Computed values

Crystal  Space group  Case  Method  Remark  Result  experiment
ordered LiMg$_{0.5}$Hg$_{0.375}$Zn$_{0.125}$P  P-4  -  r2SCAN  -  ΔE$_{f}$ -0.66 eV/atom  -
MgAl$_{2}$SiAs$_{4}$  I-42m  -  r²SCAN, harmonic  -  lowest zone-centre optical mode frequency calculated with r2SCAN (negative if imaginary) 94 cm-1; highest zone-centre mode frequency from r²SCAN, neglecting LO–TO splitting 396 cm-1; lowest phonon frequency at cell-doubling wave vectors from r2SCAN (negative values denote imaginary modes) 73 cm-1; r2SCAN imaginary soft-mode frequency (most negative value, 0 if none) 0 cm-1; maximum phonon energy ħω_max (r²SCAN) 415 cm-1; r²SCAN mean phonon frequency 235 cm-1  -
ordered W$_{0.125}$Mo$_{0.875}$O$_{3}$  P1  -  r²SCAN+U, at 0 K, by one route  -  spontaneous polarisation 7.4 μC cm⁻²  -
Y$_{2}$Os$_{3}$In  R-3m  -  revTPSS  -  mass density 12.70 g cm⁻³; N(E$_{F}$) 1.17 per eV per atom  -
Tm$_{2}$RuIr$_{3}$  P6$_{3}$/mmc  -  r2SCAN  4f levels left out  calculated energy band gap 0.00 eV  -
HfZrO4  P2/c  -  r2SCAN  -  calculated smallest direct gap 5.00 eV  -
OsAs$_{2}$P$_{2}$  P2$_{1}$/c  -  r2SCAN  -  shear modulus G 106 GPa; Young modulus 259 GPa  -
LaAlN$_{2}$  C2/c  -  HSE06  -  calculated smallest direct gap 2.72 eV; calculated fundamental gap including spin–orbit effects 2.52 eV; mass density 5.54 g cm⁻³; energy relative to competing phases 44 meV/atom  -
Ba$_{3}$Rh$_{3}$Al$_{2}$  P-62m  -  vdW-DF3-opt2  -  net spin moment 0.00 Bohr magnetons per atom  -
Cd2(BF4)As  I-42d  -  r2SCAN  -  r2SCAN electronic dielectric constant 3.61  -
Zr$_{2}$TaNb$_{6}$Pb  P4/mmm  -  r2SCAN  -  calculated energy band gap 0.00 eV  -
PbCdSiS$_{4}$  Ama2  temperature: 300  Boltzmann equation in the hybrid HSE06  -  HSE06-BTE average phonon linewidth normalized by frequency at 300 K 8.73 %  -
TaRuP  F-43m  -  r2SCAN  -  ΔE$_{f}$ -0.62 eV/atom  -
Co$_{2}$P(210)  Fm-3m  spin polarisation off  r2SCAN  -  work function Φ 5.05 eV  -
ordered RbNaSnSbBr$_{0.5}$Cl$_{0.5}$  P-3m1  -  HSE06+D3  -  atomic volume 31.4 Å³/atom  -
SnSe  P6$_{3}$/mmc  -  HSE06 with spin-orbit coupling  -  HSE06 band gap including spin–orbit coupling 0.00 eV; E$_{inv}$ (HSE06, negative for inverted bands) -1.11 eV; topological gap (HSE06) 0.00 eV  -
NaCaSnBrCl4  Cm  -  r²SCAN+rVV10  -  mass density 2.83 g cm⁻³; energy relative to competing phases 91 meV/atom; cohesive energy per atom 3.58 eV/atom  -
CuMnS$_{2}$  I-42d  -  r2SCAN  -  mass density 4.00 g cm⁻³; energy relative to competing phases 14 meV/atom; cohesive energy per atom 3.95 eV/atom; N(E$_{F}$) 0.45 per eV per atom  -
θ-Al$_{2}$O$_{3}$  C2/m  temperature: 300  r2SCAN  -  lattice thermal conductivity κ$_{L}$ in the c direction at 300 K from the phonon BTE with the r2SCAN functional 34.96 W/(m K); ratio of lattice thermal conductivity to coefficient of linear thermal expansion at 300 K (r2SCAN) 8.38 MW/m  Al2O3 (α, corundum, R-3c): thermal conductivity = 33 W/(m K) (single crystal, along c, undoped)
Co3Zn  Pm-3m  -  r2SCAN  -  mass density 8.80 g cm⁻³; energy relative to competing phases 94 meV/atom; cohesive energy per atom 3.85 eV/atom; N(E$_{F}$) 0.93 per eV per atom  -
Zn(OH)$_{2}$·H$_{2}$O(010)  Cc  -  r2SCAN  -  VBM depth below vacuum 6.32 eV  -
Ca3Hf2Ge2Mo3O20  C2/c  (010) surface  r2SCAN  -  E$_{surf}$ 0.47 J/m2  -
LiFe$_{2}$CrV$_{2}$O$_{8}$  P4$_{3}$2$_{1}$2  transition: Curie  HSE06 fit to orders, Monte Carlo  -  Curie temperature T$_{C}$ from exchange parameters fitted to HSE06 energies of magnetic configurations 337 K  -
ternary skutterudite Co$_{2}$Sn$_{3}$Se$_{3}$  -  temperature: 300  r2SCAN  -  max. principal κ$_{L}$ (300 K, BTE, r2SCAN) 6.09 W/(m K); Tr(κ$_{L}$)/3 of the isotopically pure material at 300 K (BTE, r2SCAN functional) 5.68 W/(m K); Γ$_{4ph}$/Γ$_{total}$ of heat-carrying phonons at 300 K (r2SCAN, BTE) 2.7 %; cutoff MFP giving half of the total lattice thermal conductivity at 300 K by the BTE with the r2SCAN meta-GGA 112.4 nm; κ$_{ph}$,a (300 K, r2SCAN BTE) 5.29 W/(m K); κ$_{ph}$(300 K) parallel to b from the Peierls–Boltzmann equation at the r²SCAN level 5.29 W/(m K)  -